compound, case, method, stretched N-Si bond length in the TS geometry (bond breaking) [Å], "absolute value of the transition-state imaginary frequency, frozen slab [cm⁻¹]", net Bader charge of the adsorbate at the transition state [e], zero-point energy correction to the forward activation energy [eV]
the reaction SiClN(C(CH3)(NCH3))(CH3)* → Me-amd* + SiCl* on Co/Si-terminated CoSi2(110), "Me-amd: N,N'-dimethylacetamidinate", rev-vdW-DF2, 2.18, 131, -0.54, 0.01